Simulation summary

According to LDA, a (0001)-oriented Al₃Co surface (P6₃/mmc) (film 15.0 angstroms in thickness) has a DOS within ~0.2 eV of EF of 0.505 states/eV per atom.
At the HSE12 level, a (0 1 0)-oriented Ru₂Zr₃Si₄ surface (C2/m) (film 8.0 angstroms in thickness) shows a DOS within ~0.2 eV of EF of 0.371 states/eV per atom.